Simulation summary

crystal & system & functional & remark & result \\
\hline
WS₂ (3 layers, stacking AbA/CaC/AbA) & sites lettered from the bottom, anions in capitals & HSE06 on r²SCAN+rVV10 geometries & not checked against measurements & valence band maximum relative to the vacuum above (at Γ) -5.632 eV; share of the valence band maximum on layer 1 from the bottom 22 %; share of the valence band maximum on layer 2 from the bottom 55 %; share of the valence band maximum on layer 3 from the bottom 22 %; conduction band minimum relative to the vacuum above (at K) -3.855 eV; share of the conduction band minimum on layer 1 from the bottom 0.00 % \\
an NbOI2-type monolayer of NbOCl2 & at +4% strain along the metal-oxygen chain axis with the other axis held, relaxed from a polar start & DFT-PBEsol & not checked against measurements & valence band maximum relative to the vacuum above -5.859 eV; conduction band minimum relative to the vacuum above -4.750 eV \\